Calculated properties

Within DFT-PBEsol, orthorhombic LaPdSn2 in Cmcm (r2SCAN-relaxed structure, a < c < b) is found to have an average carrier speed at the Fermi level of 6.05 ×10⁵ m/s.